{"compound": "L10-ordered MnGa", "method": "PBEsol", "volume per atom [Å³ per atom]": 13}
{"compound": "Fe", "space_group": "Fm3̄m", "method": "PBEsol", "K0 [GPa]": 327, "observed": "Fe (α (bcc), Im-3m): bulk modulus 167 GPa (300 K)"}